When rock-salt ScS (Fm-3m, No. 225) (compare: structure) is calculated with LDA against the same structure relaxed again, the relative energy ΔE_LDA with respect to the trial's reported lower-energy structure is 19 meV atom⁻¹.